Computed values

Compound	System	Theory	Remark	Change on doping in the vacuum-level step (polarization's positive face minus polarization's negative face) [eV]
a free-standing (001) film of 6 cation layers cut from polar orthorhombic (Pca21) Hf0.5Zr0.5O2	polar axis c, Hf and Zr in alternate planes, 1×2 cell, with 2 × (OH⁻ added on the positive face and H⁺ added on the negative face), doped with 2 Y for Hf and 1 O vacancy per 53 Å² cell, dopants in the outermost cation layer at the polarization's positive face	r2SCAN on r2SCAN+rVV10 geometries	not checked against measurements; includes a lasting rearrangement of the host; sensitive to the arrangement of H	0.13
freestanding (001)-oriented Hf₀.₅Zr₀.₅O₂ thin film 6 cation layers thick, cut from the ferroelectric orthorhombic Pca2_1 phase	polar axis c, Hf and Zr in alternate planes, 1×2 cell, with 2 × (OH⁻ added on the positive face and H⁺ added on the negative face), doped with 2 Gd for Hf and 1 O vacancy per 53 Å² cell, dopants in the outermost cation layer at the polarization's positive face	r2SCAN+rVV10	not checked against measurements; includes a lasting rearrangement of the host; sensitive to the arrangement of H	0.02